First-principles data

## reaction ZrCpCl3* + H* → ZrCl3* + CpH* on Si-terminated ZrSi2(021) (axes c < a < b)
r²SCAN+rVV10//rev-vdW-DF2 results
remark: this method puts whole depositions too far uphill
reaction energy (each species adsorbed separately): 0.00 eV

## bare TiN (100) substrate, C atom (bonded to O and Co, and to Ti of the surface; one of 2 alike) of intact adsorbed CoCp(CO)2, 0.86 nm⁻² coverage
r²SCAN ΔSCF on r²SCAN+rVV10 geometries results
remark: its lab check passed, but had no case like this; partly dissociated, with a bond stretched by over 18%
core-level C 1s binding energy (from the Fermi level, calibrated to one measured line): 286.00 eV

## amorphous In-Ga oxide (In:Ga = 2:1), O atom (neighbours Ga at 1.93 Å (which has 5 O), In at 2.11 Å (6 O), In at 2.18 Å (5 O); 1.87 Å from the defect) at an O vacancy (charge +2; the missing O was bonded to 3 In and 1 Ga; nearest metals Ga at 2.1 Å, In at 2.2 Å, In at 2.6 Å, In at 2.6 Å and Ga at 3.3 Å), 1 eV broadening, energy scale calibrated to ZnO's measured peak
r²SCAN with a full core hole results
remark: such values missed their lab check; a learned potential made the glass
onset of the O K-edge absorption (where the cross-section reaches 0.25 Mb): 531.59 eV
centroid of the O K-edge absorption (over 528 to 548 eV): 538.40 eV
peak energy of the O K-edge absorption (1st of 3 peaks): 534.0 eV
peak energy of the O K-edge absorption (2nd of 3 peaks): 539.3 eV
peak energy of the O K-edge absorption (3rd of 3 peaks): 545.9 eV

## a-In-Zn-O (cation ratio In:Zn = 1:5), Zn atom (bonded to 4 O; 3.75 Å from the defect) at interstitial H (charge +1; as a hydroxyl; nearest metals Zn at 2.4 Å, Zn at 2.4 Å, Zn at 2.6 Å, Zn at 2.6 Å and In at 2.7 Å)
DFT (r2SCAN) results
remark: not checked against measurements; a learned potential made the glass; without the cell's charged background, about 0.2 eV higher per unit of positive charge; with the core hole its sign may differ
initial-state Zn 1s binding-energy shift (relative to its element's mean in the defect-free film): -0.16 eV
initial-state Zn 1s binding-energy shift (relative to the same atom without the defect): -0.01 eV

## baddeleyite-type HfO2, Sn–Nb complex (Sn_Hf–Nb_Hf), charge -2, spin 1/2, about C1 symmetry, nucleus: Hf with 7 O at 2.06 to 2.26 Å, 3.42 Å from the atom with the most spin
hybrid DFT (HSE06) results
remark: hardly checked against measurements for such a metal; the isotropic part lacks core polarization
isotropic ¹⁷⁷Hf hyperfine coupling a: 6.94 MHz
axial ¹⁷⁷Hf hyperfine coupling b (A∥ = a + 2b): 0.16 MHz

## Si(100)-(2×1), with one NH2 and one H on each dimer, and every NH2 on the same side of the row, band of the rock of CH3 bonded to C (mixed with the rock of CH2 bonded to C and N; the lower in wavenumber of 2 such; 2 modes per cell) at the reacting site after the step N-H* + Hf(NEtMe)4 → N-Hf(NEtMe)3* + HNEtMe, 1.2 nm² cell
DFT-PBEsol results
remark: not checked against measurements; the product may have lower forms
infrared intensity (per cell, field normal to the surface): 1.1 km/mol

## c-BN, S–C complex (S_N–C_N), charge +1, spin 1/2, about Cs symmetry, nucleus: C with 4 B at 1.57 to 1.70 Å, part of the defect and with the most spin
hybrid DFT (HSE06) results
isotropic ¹³C hyperfine coupling a: 17.3 MHz
axial ¹³C hyperfine coupling b (A∥ = a + 2b): 42.4 MHz
net spin on the atom (in its Voronoi cell): 0.359 electrons
net s spin on the atom (in its PAW sphere): 0.010 electrons
net p spin on the atom (in its PAW sphere): 0.235 electrons

## N2O(ad) → NO(ad) + N(ad) on Cp/Rh(111) (Cp precoverage 1.9 × 10¹⁴ cm⁻²), supercell area of 1.57 nm²
harmonic transition-state theory on optB88-vdW//rev-vdW-DF2 results
remark: the same calculation in rev-vdW-DF2 missed its lab check on clean surfaces' barriers
log10 of the forward rate constant in s⁻¹ (200 °C): 8.9
log10 of the forward rate constant in s⁻¹ (300 °C): 9.6
log10 of the forward rate constant in s⁻¹ (400 °C): 10.1
log10 of the backward rate constant in s⁻¹ (300 °C, per site at unit coverages): -4.8
log10 of the reaction probability per collision from the gas (300 °C, if the layer doesn't block it): 0.0

## (0001) face of bare cobalt, ordered monolayer of the phosphonic acid C10H6F17O3P (R-PO(OH)2 → RPO3H* + ½ H2, R = 1H,1H,2H,2H-perfluorodecyl), 3.81 molecules/nm², 2 per cell
rev-vdW-DF2 results
remark: this kind of calculation missed its lab check; such tilts were far too large
mean tilt of the tails from the surface normal: 24 degrees

## H-transfer step from adsorbed CH3CH2I to the Ni(111) surface, CH3CH2I* → CH3CHI* + H*
harmonic transition-state theory on rev-vdW-DF2 results
remark: this method missed its lab check on barriers; the path may rise further; only an estimate, as no saddle converged; a reactant or product has no intact minimum; further bonds break past the saddle
log10 of the forward rate constant in s⁻¹ (200 °C): 8.9
log10 of the forward rate constant in s⁻¹ (300 °C): 9.4
log10 of the forward rate constant in s⁻¹ (400 °C): 9.7
log10 of the reaction probability per collision from the gas (300 °C): 0.0

## Mo(CO)6 on the clean rutile SnO2(110) surface, associative (non-dissociative) adsorption at 0.78 nm⁻²
r²SCAN+rVV10 results
shortest bond from adsorbate O to surface Sn: 2.46 Å
largest change in Mo-C bond length on adsorption: -0.053 Å
largest change in C-O bond length on adsorption: 0.017 Å

## O interstitial in an amorphous In-Zn mixed oxide (In:Zn = 1:1 by moles of metal), at a site where it rests at charge 0 as a peroxide ion, with O bonded to Zn at 1.99 Å, Zn at 2.16 Å, In at 2.21 Å, and O bonded to Zn at 2.12 Å, Zn at 2.19 Å, In at 2.30 Å
HSE06 (relaxed in HSE06) results
remark: a learned potential made the glass; not checked against measurements, and a related check on crystals missed; one site in one model; includes a lasting rearrangement of the glass
transition level below conduction band (0/-1): 0.40 eV
transition level below conduction band (-1/-2): 1.06 eV
transition level above valence band (0/-2): 1.39 eV
transition level above valence band (-1/-2): 1.06 eV

## amorphous InGaZnO_x (In/Ga/Zn molar ratio 3/2/1), O atom (bonded to 1 In, 1 Ga and 1 Zn; 2.86 Å from the defect) at an O vacancy (charge 0; the missing O was bonded to 3 In; nearest metals In at 1.7 Å, In at 2.0 Å, In at 2.3 Å, Ga at 3.0 Å and Ga at 3.5 Å)
DFT (r2SCAN) results
remark: not checked against measurements; a learned potential made the glass; with the core hole its sign may differ
initial-state O 1s binding-energy shift (relative to its element's mean in the defect-free film): -0.10 eV
initial-state O 1s binding-energy shift (relative to the same atom without the defect): 0.22 eV

## diamond-cubic Ge in Fd-3m, N on Ge's site next to a vacancy of Ge, at the measured lattice, charge 0, spin 1/2, about Cs symmetry, nucleus: Ge with 4 Ge at 2.45 to 2.47 Å, 2.47 Å from the atom with the most spin, mean of 2 alike
hybrid DFT (HSE06) results
remark: probably depends on the cell's size; sensitive to the k-mesh
net spin on the atom (in its Voronoi cell): 0.046 electrons
net s spin on the atom (in its PAW sphere): 0.002 electrons
net p spin on the atom (in its PAW sphere): 0.019 electrons
net d spin on the atom (in its PAW sphere): 0.003 electrons

## reaction cyclo[C(CH3)N(CH3)SiH2N(CH3)]* → SiH2N(C(CH3)(NCH3))(CH3)* on Ni/Si-terminated NiSi(010) (axes b < a < c)
optB88-vdW//rev-vdW-DF2 results
remark: not checked against measurements
reaction energy (each species adsorbed separately): -0.12 eV

## a-In-Ga-O (cation ratio In:Ga = 1:2), Ga atom (with a share of the trapped electrons; neighbours O at 1.85, 1.86 and 2.00 Å; nearest metal In at 2.79 Å; 1.47 Å from the defect) at an O vacancy (charge 0; the missing O was bonded to 2 In and 1 Ga; nearest metals Ga at 1.5 Å, In at 1.8 Å, In at 2.3 Å, Ga at 3.4 Å and Ga at 3.4 Å)
DFT (r2SCAN) results
remark: a learned potential made the glass
gain of s electrons in the atom's sphere (relative to the same atom without the defect): 0.08

## amorphous InGaZnO_x (In/Ga/Zn molar ratio 2/3/1), In atom (neighbours O at 2.16, 2.17, 2.18, 2.20, 2.22 and 2.28 Å; nearest metal Ga at 3.24 Å; 5.4 Å from the defect) at an O vacancy holding one H (charge 0; as H on metal; the missing O was bonded to 2 In and 2 Ga; nearest metals Ga at 2.0 Å, Ga at 2.0 Å, In at 2.5 Å, In at 2.5 Å and In at 3.5 Å)
LAK on r²SCAN geometries results
remark: a learned potential made the glass; this form is never the stable one in HSE06
net s spin on the atom (in its PAW sphere): 0.003 electrons
net p spin on the atom (in its PAW sphere): 0.003 electrons
net d spin on the atom (in its PAW sphere): 0.001 electrons

## amorphous In-Zn oxide (In:Zn = 5:1), O atom (bonded to 3 In and 1 Zn; 3.06 Å from the defect) at interstitial H (charge -1; as H on metal; nearest metals In at 1.8 Å, In at 1.9 Å, In at 3.0 Å, In at 3.5 Å and Zn at 3.6 Å)
HSE06 on r²SCAN geometries results
remark: such values missed their lab check; a learned potential made the glass; usually not the lowest form at this charge
quadrupole coupling C_Q of ¹⁷O: 1.94 MHz

## NiAl in Pm-3m, vacancy-mediated migration of Y, on the Al sublattice, in a pair with one Al vacancy
PBEsol on r²SCAN geometries results
remark: not checked against measurements; in the lowest pair an atom of Ni has filled the Al vacancy and left its own site empty
solute-vacancy binding energy (positive if they attract): 0.83 eV

## zinc blende ZnS in F-43m, substitutional Ag impurity at the Zn site, μ_i = μ_i(pure element) for every species
rev-vdW-DF2 with HSE06 band edges results
remark: not checked against measurements
formation energy with Fermi level in mid gap: 1.91 eV
most stable charge with Fermi level in mid gap: -1 e

## bromellite (BeO), substitutional P impurity at the Be site
hybrid DFT (HSE06) results
distance from the P atom to its nearest neighbour, Be (charge -5): 2.08 Å
displacement of the P atom from the lattice site (charge -5): 0.44 Å

## gaseous Si(nPr)F2, name: difluoro(propyl)silicon
binary-encounter-Bethe (BEB) theory on G0W0 levels//ωB97X-D3(BJ) results
remark: not checked against measurements
total electron-impact ionization cross section at 10 eV: 0.100 Å²
total electron-impact ionization cross section at 12 eV: 0.286 Å²
total electron-impact ionization cross section at 15 eV: 1.16 Å²
total electron-impact ionization cross section at 20 eV: 3.77 Å²
total electron-impact ionization cross section at 30 eV: 8.18 Å²
total electron-impact ionization cross section at 50 eV: 12.1 Å²

## bare CoSi2(111), ending in a Si-Co-Si trilayer, ordered monolayer of the phosphonic acid C4H11O3P (R-PO(OH)2 → RPO3H* + ½ H2, R = butyl), 4.1 molecules/nm², 2 per cell
rev-vdW-DF2 results
remark: not checked against measurements; a packing that reacted further is lower, so the layer may not last
reaction energy per molecule (from the uncoated surface and the gas, negative if favourable): -2.27 eV
reaction energy per area (from the uncoated surface and the gas, negative if favourable): -9.3 eV/nm²

## Al3Y in P6_3/mmc, vacancy–O complex (V_Al–O_i), in a hole beside the vacant site
LAK + defect scattering theory results
remark: not checked against measurements
residual resistivity in the dilute limit (averaged over directions): 62.0 μΩ cm per at.%